{"compound": "WSe2 (dopant: Nb, doping density: 10^20.6/cm³, growth: 1000 °C at anion share 0.3)", "method": "r²SCAN", "base-10 logarithm of the hole concentration per cm³": 20.60, "acceptor ionization energy E_A [eV]": 0.0823, "supersaturation in energy terms [eV]": -0.267}